[r2SCAN+rVV10] phosphosilicate glass with one P to eight Si (modelled as Si32P4O74), reaction Si-O + H2O → Si-OH + H-O of one molecule with one Si-O bond, at one 1.63 Å bond picked for a low transition state, with the attacked Si bonded to 4 O, and the leaving O to 2 Si at an angle of 126° to the bond, with the molecule beside it, before it reacts (remark: the glass is a bond-switching model): Bader charge on Si at the site of attack = 3.26 e, AIM charge on the departing oxygen atom = -1.63 e, AIM charge on the oxygen atom from the reactant molecule = -1.22 e, partial charge (Bader) on the transferred H = 0.62 e
[r2SCAN+rVV10] pristine Co(0001), reaction Ru(EtCp)2 → C14H17Ru* + H* (by C-H scission; Ru(EtCp)2 = bis(ethylcyclopentadienyl)ruthenium) at a full inhibitor layer of (dimethylamino)trimethylsilane (bound by SiMe3(NMe2) → SiC5H14N* + ½ H2; 2.0 per nm²), less one molecule per cell,, 1.47 nm² cell: transition-state Bader charge of the reacting C atom = -0.28 e, transition-state Bader charge of the reacting H atom = -0.04 e
[rev-vdW-DF2//r2SCAN+rVV10] O-adsorbed Cu(110) (θ = 11.2 O/nm², initially adsorbate-free surface), removal of one surface atom as Cu(g), 0.72 nm² cell (remark: not checked against measurements; a rebuilt layer, which a real surface needn't reach; an upper bound; r2SCAN+rVV10's magnetism here may be an artefact): removal energy of the most easily removed site found, with surface species providing any ligands = 4.23 eV
[r2SCAN+rVV10] wz-ZnO with a cation-site Cd concentration of 25%, (0001) film at -1% biaxial strain, one quasi-random Zn36Cd12O48 cell (remark: not checked against measurements): static k value perpendicular to the c-axis at fixed strain = 9.59, static dielectric constant along c at fixed strain = 10.36
[optB88-vdW//rev-vdW-DF2] reaction 3 TiSi(s) + Si3H8(g) → 3 TiSi2(s) + 4 H2(g) (remark: not checked against measurements): ΔE_elec of reaction = -0.50 eV, free energy change of the reaction at 200 °C, 1 bar of each gas = -2.01 eV, free energy change of the reaction at 300 °C, 1 bar of each gas = -2.28 eV, free energy change of the reaction at 400 °C, 1 bar of each gas = -2.57 eV
[ωB97M-V//r2SCAN+rVV10] fivefold site of GaF₃(011̄2), reaction Ga* + 3 F* + NH3(g) → Ga vacancy + GaF3(NH3)(g) at a top Ga atom (originally bonded to 5 F), 2.01 nm² cell (remark: not checked against measurements): overall reaction energy, normalised to the number of atoms removed = 2.89 eV
[B3LYP-D4/C-PCM with no outer waters] aqueous [Hf(NCS)(OH)₃(H₂O)₂] complex, distorted octahedral, singlet, ligand bound by 1 N; ligand, in any protonation state: thiocyanate: O–H bond length for the most positively charged H = 0.971 Å, vibrational zero-point energy = 244.7 kJ/mol, coordination number of Hf = 6
[r2SCAN+rVV10//rev-vdW-DF2] the reaction Mo(cyclo[CCHCHCHCHCH])* → Mo* + cyclo[CCHCHCHCHCH]* on Si-terminated Mo3Si(110) (remark: this method puts whole depositions too far uphill): ΔE_rxn (species adsorbed separately) = 1.64 eV
[r2SCAN+rVV10] N₂H₄ adsorbed on α-quartz SiO₂(0001) with 9.7 × 10¹⁴ geminal silanols per cm², coverage 0.70 per nm², intact: min. d(H···N), H-bond with surface O-H as the donor = 1.60 Å, maximum change in N–H bond length upon adsorption = 0.006 Å, maximum change in N–N bond length upon adsorption = 0.001 Å
[binary-encounter-Bethe (BEB) theory on Hartree-Fock orbitals with an ωB97M-V threshold] gaseous AsH(SiH3), name: hydrido(silyl)arsenic (remark: not checked against measurements): σ_ion (total, electron impact, 70 eV) = 8.91 Å², σ_ion (total, electron impact, 100 eV) = 8.15 Å², σ_ion (total, electron impact, 200 eV) = 5.91 Å², σ_ion (total, electron impact, 500 eV) = 3.23 Å², σ_ion (total, electron impact, 1000 eV) = 1.90 Å²
[PBEsol on HSE06 geometries] zinc-blende SiGe [F-43m], vacancy of Ge next to a vacancy of Si, an ordered alloy, charge -2, spin 1, about Cs symmetry, nucleus: Ge with 3 Si at 2.41 to 2.44 Å, 3.41 Å from the atom with the most spin (remark: not a gapped ground state in this method): spin density integrated over the atom's Voronoi cell = 0.183 electrons
[scalar-relativistic r2SCAN] single gas-phase pair of neutral Ti and Fe atoms, lowest electronic state found, the interaction energy over the bare nuclei's repulsion (remark: not checked against measurements; r2SCAN's free Ti atom has a configuration that isn't the lowest in CCSD(T)): screening function φ(1.4 Å) = -3.07e-05, screening function φ(1.5 Å) = -0.000367
[r²SCAN] InGaZnO₄ with an amorphous structure, O atom (bonded to 2 In and 1 Ga; 2.96 Å from the defect) at an O vacancy holding one H (charge -1; as H on metal; the missing O was bonded to 2 In, 1 Ga and 1 Zn; nearest metals In at 1.6 Å, In at 2.0 Å, Zn at 2.2 Å, Ga at 3.3 Å and Ga at 3.4 Å) (remark: such values missed their lab check; a learned potential made the glass; metals trap two of the electrons, and in HSE06 such forms are almost never as stable as charge +1): ¹⁷O NMR quadrupolar coupling parameter C_Q = 6.07 MHz, quadrupolar asymmetry = 0.33
[ωB97M-V//ωB97X-D3(BJ)] gas-phase dissociative electron attachment e⁻ + Hf(iPr)(OMe)3 → Hf(iPr)(OMe)2⁻ + OCH3 (remark: not checked against measurements): minimum energy thermochemically required for the reaction at 0 K = 5.02 eV
[PBEsol ΔSCF on r2SCAN+rVV10 geometries] Ru(0001)-(2×2) with 0.25 ML of O in hcp sites, Al atom (in C3H9AlN; bonded to N, and to O and 2 Ru of the surface) of reacted AlH3(NMe3) (split into C3H11AlN (on O and Ru) and H (on Ru)), coverage 0.99 per nm² (remark: its lab check passed, but had no case like this; its calibration, in a metal, may not carry over; other products may be lower): EB(Al 2p3/2) (EF = 0, calibrated to one experimental line) = 72.87 eV
[optB88-vdW//rev-vdW-DF2] the reaction MoO2Br2(g) + 3 SiH4(g) → Mo(s) + SiBr2(g) + 2 SiO(g) + 6 H2(g) (remark: this method missed its lab check, putting depositions too far uphill): ΔE_elec of reaction = 3.16 eV, free energy change of the reaction at 200 °C, 1 bar of each gas = -0.11 eV, free energy change of the reaction at 300 °C, 1 bar of each gas = -0.73 eV, free energy change of the reaction at 400 °C, 1 bar of each gas = -1.36 eV
[r2SCAN+rVV10//rev-vdW-DF2] adlayer of cod on Si-terminated PtSi(011) (axes b < a < c), 1.58 nm² cell, cod: 1,5-cyclooctadiene (remark: not checked against measurements; may be too high, as it was run without spin): average adsorption energy per adsorbate at a coverage of 0.6 nm⁻² (negative if bound) = -2.28 eV, average adsorption energy per adsorbate at a coverage of 1.9 nm⁻² (negative if bound) = -2.30 eV, average adsorption energy per adsorbate at a coverage of 2.5 nm⁻² (negative if bound) = -2.32 eV, average adsorption energy per adsorbate at a coverage of 3.2 nm⁻² (negative if bound) = -1.90 eV
[r2SCAN + transition-state theory with a kT/h prefactor] an O vacancy near the interface of amorphous Al2O3 on amorphous In3GaZn2O8, 0.4 Å into the amorphous Al2O3 from interface 2, total charge +1, reaction: H in the O vacancy → the vacancy + H on a nearby anion (remark: one path at one site in one model; the products have a lower arrangement; not checked against measurements): log10 of the reverse-reaction rate per second with zero-point vibrational energy correction, 125 °C = 8.9, log10 of the reverse-reaction rate per second with zero-point vibrational energy correction, 400 °C = 10.8
[ωB97M-V//ωB97X-D3(BJ)] dissociative electron ionisation of an isolated NH₂Br molecule into NH₂⁺, atomic bromine and 2 outgoing electrons (remark: not checked against measurements): minimum energy thermochemically required for the reaction at 0 K = 13.21 eV
[transition-state theory on r2SCAN+rVV10] pristine W(110), AlCl3 adsorbed on a full inhibitor layer of (dimethylamino)trimethylsilane (bound by SiMe3(NMe2) → SiC5H14N* + ½ H2; 2.0 per nm²), 1.48 nm² cell (remark: not checked against measurements; with estimated vibrations): activation energy for molecular desorption from the Arrhenius equation at 250 °C = 1.30 eV, log10 of the pre-exponential factor for molecular desorption in s⁻¹ at 250 °C = 16.7, decadic logarithm of the molecular desorption rate constant in s⁻¹ at 150 °C = 1.2, decadic logarithm of the molecular desorption rate constant in s⁻¹ at 250 °C = 4.2, decadic logarithm of the molecular desorption rate constant in s⁻¹ at 350 °C = 6.2
[LAK on r2SCAN geometries] a-InGaZnO (In:Ga:Zn = 4:1:1), O atom (bonded to 3 In and 1 Zn; 2.44 Å from the defect) at interstitial H (charge -1; as a hydroxyl; nearest metals In at 2.3 Å, Zn at 2.4 Å, In at 2.5 Å, Zn at 2.5 Å and In at 2.7 Å) (remark: such values missed their lab check; a learned potential made the glass; it may ionize in a larger cell; metals trap two of the electrons, and in HSE06 such forms are almost never as stable as charge +1): ¹⁷O NMR quadrupolar coupling parameter C_Q = 1.68 MHz
[r²SCAN] tetragonal P42/nmc phase of Hf₀.₅Zr₀.₅O₂ with Ge on 3.12% of the cation sublattice and charge-uncompensated vacancies on 1.56% of the O sublattice, stress-free, one quasi-random Zr16Hf15GeO63 cell (remark: the same calculation in r2SCAN+rVV10 missed its lab check; the tetragonal cell is distorted, and is tetragonal only on average): energy relative to the polar orthorhombic Pca2_1 phase = 28.3 meV per formula unit
[r2SCAN molecular dynamics] bare monoclinic HfO₂(1̄11) slab, one impact of a neutral 75 eV Ar atom, incident along the normal, aimed at a point 0.1 Å from the highest Hf atom, on a line that passes 1.69 Å from O at the top and 0.10 Å from Hf 0.9 Å below the top, slab at 0 K, depths below the host's highest atom, negative above it (remark: the pseudopotentials make the closest collision's repulsion too high; one trajectory, not a mean): slab kinetic energy at 458.8 fs = 10.21 eV
[r2SCAN with semicore states] a-InGaZnO (In:Ga:Zn = 2:1:1), O atom (bonded to 3 In at 2.09 to 2.14 Å), defect-free, quenched sample 6 (remark: such values missed their lab check; a learned potential made the glass): ¹⁷O NMR quadrupolar coupling parameter C_Q = 3.85 MHz
[HSE] gallium nitride (GaN), Cu interstitial defect, charge +1: Cu–N distance to the 3 nearest N neighbors = 2.00 Å, stretching force constant between copper and each of its 3 nearest nitrogen atoms = 6.6 eV/Å², Cu–Ga distance to the 6 nearest Ga neighbors = 2.38 Å, stretching force constant between copper and each of its 6 nearest gallium atoms = 5.4 eV/Å²
[LDA on r2SCAN+rVV10 geometries] short-circuited Au(111)/wurtzite ZnO(0001)/Au(111) capacitor, 8 cation planes thick, fcc Au strained to fit the film, abrupt single-domain model (remark: the same calculation in HSE06 missed its lab check; an electrode reconstructed; carriers spilled into the film in r2SCAN+rVV10, so barriers and fields reflect a pinned band edge, not the interface): Φn (P pointing away from the interface) = 0.21 eV, electron barrier Φe at the interface with positive bound polarization charge = -0.25 eV, hole barrier Φh at the interface with negative bound polarization charge = 0.55 eV, p-type SBH (polarization into the interface) = 1.01 eV
[HSE06 ΔSCF on r2SCAN geometries] a-InGaZnO (In:Ga:Zn = 1:1:4), O atom (neighbours Zn at 1.90 Å (which has 4 O), Zn at 1.99 Å (4 O), In at 2.16 Å (6 O); 3.13 Å from the defect) at interstitial H (charge -1; as H on metal; nearest metals Zn at 1.7 Å, In at 1.9 Å, Zn at 2.5 Å, In at 2.9 Å and Zn at 3.2 Å) (remark: not checked against measurements; a learned potential made the glass; usually not the lowest form at this charge; without the cell's charged background, about 0.2 eV higher per unit of positive charge): O 1s binding energy relative to the average for oxygen in the defect-free film = -1.02 eV
[scalar-relativistic r2SCAN] an isolated pair of neutral Rh and Pb atoms, lowest electronic state found, head-on collision, by centre-of-mass energy (remark: not checked against measurements; lacks spin-orbit coupling, which matters here): internuclear separation at closest approach for E = 1 eV = 1.961 Å, internuclear separation at closest approach for E = 3 eV = 1.886 Å, internuclear separation at closest approach for E = 10 eV = 1.730 Å, internuclear separation at closest approach for E = 30 eV = 1.528 Å, internuclear separation at closest approach for E = 100 eV = 1.261 Å, internuclear separation at closest approach for E = 300 eV = 1.006 Å
[r²SCAN] amorphous indium hafnium zinc oxide with In:Hf:Zn = 3:1:2 (remark: a learned potential made the glass; not checked against measurements): 2-fold coordinated O fraction = 0 %, 3-fold coordinated O fraction = 28 %, 4-fold coordinated O fraction = 69 %, 5-fold coordinated O fraction = 2 %
[harmonic transition-state theory on rev-vdW-DF2] the reaction N2* → 2 N* on Si/Ti-terminated C54-TiSi2(131) (axes a < b < c) (remark: this method missed its lab check on barriers): log10(k1/s⁻¹), forward step, T = 200 °C = 6.5, log10(k1/s⁻¹), forward step, T = 300 °C = 7.6, log10(k1/s⁻¹), forward step, T = 400 °C = 8.4, common logarithm of the rate constant of the back reaction in s⁻¹ per site, at 300 °C and unit coverages = -13.2, log10 of the probability of reaction per surface impingement from the gas at 300 °C = -1.8
[transition-state theory on r2SCAN+rVV10] pristine (100) surface of TiN, reaction [C4H9S]* + Ru(dmbd)(CO)3 → [C4H9S]Ru(dmbd)(CO)2* + CO (Ru(dmbd)(CO)3 = tricarbonyl(2,3-dimethylbutadiene)ruthenium) at a full inhibitor layer of butanethiol (bound by BuSH → C4H9S* + ½ H2; 5.6 per nm²), 1.78 nm² cell, gas at 10 Pa (remark: not checked against measurements; from a constrained structure, not a true saddle; its electronic state is in doubt; the reference layer relaxed to a lower form; with estimated vibrations): Arrhenius activation energy at 250 °C, relative to the adsorbed state = 5.05 eV, lg(A/s⁻¹) for the forward reaction of the adsorbed reactant, T = 250 °C = 11.1, log10 of the first-order rate constant for reaction of the adsorbed species, in s⁻¹, at 250 °C = -37.5
[r2SCAN+SOC + Boltzmann transport with a constant mean free path] Ca2Rh5B4 [Fmmm], r2SCAN structure, axes a < b < c (remark: not checked against measurements): relative resistivity change in a transverse magnetic field (orbital effect, averaged over three axes, B times mean free path of 100 T nm) = 1.4 %, relative resistivity change in a transverse magnetic field (orbital effect, averaged over three axes, B times mean free path of 1000 T nm) = 37 %, longitudinal Lorentz-force magnetoresistance Δρ/ρ0 (three-axis mean, B × mean free path = 100 T nm) = 0.70 %, longitudinal Lorentz-force magnetoresistance Δρ/ρ0 (three-axis mean, B × mean free path = 1000 T nm) = 17 %